Simulation summary

[PBE] CoCrSi2 in P21: volume = 11.6 Å³/atom
[LDA] BiGaPSb in Pmm2: volume = 26.0 Å³/atom